DFT results

InCu2BSe4 [I-4], magnesium substituting for indium, at the chemical potential limit most favorable to the defect by r²SCAN with HSE06 band edges -> formation energy ΔE$_f$ with the Fermi level at the center of the bandgap -0.14 eV